Simulation summary

When a defect pair of a Li interstitial defect and N on the O site (Li$_\text{i}$–N$_\text{O}$) in wurtzite zinc monoxide (charge +1, spin 1/2, about Cs symmetry, nucleus: Zn with 3 O at 1.97 to 2.00 Å and 1 N at 1.98 Å, 1.98 Å from the atom with the most spin) is calculated with HSE06 hybrid DFT (remark: the isotropic part lacks core polarization), the ⁶⁷Zn HFC tensor eigenvalue of least magnitude is -3.01 MHz, the zinc-67 hyperfine interaction along the principal axis of intermediate coupling strength is -11.1 MHz and the ⁶⁷Zn A-tensor principal value (largest by magnitude) is -16.6 MHz.

When a defect pair of Zn on the Ga site and Si on the As site (ZnGa–SiAs) in zincblende gallium monoarsenide (charge -1, spin 1/2, about C3v symmetry, nucleus: Zn with 3 As at 2.43 Å and 1 Si at 2.55 Å, part of the defect, 2.55 Å from the atom with the most spin) is calculated with HSE06 hybrid DFT (remark: the isotropic part lacks core polarization), the ⁶⁷Zn HFC tensor eigenvalue of least magnitude is -8.20 MHz, the zinc-67 hyperfine interaction along the principal axis of intermediate coupling strength is -8.20 MHz and the ⁶⁷Zn A-tensor principal value (largest by magnitude) is 23.7 MHz.